Q: What does PBE0-D3(BJ) give for the gas-phase reaction SiF(OMe)3 → Si(OMe)3 + F?
A: The Si-F distance to the leaving ligand in the reactant is 1.598 Å, the total Wiberg-Mayer bond order to the leaving ligand is 0.64, the relaxed force constant of the bond that breaks is 505 N/m, the Bader charge on the leaving ligand in the reactant is -0.86 e and the electronic dissociation energy to unrelaxed fragments is 671 kJ/mol.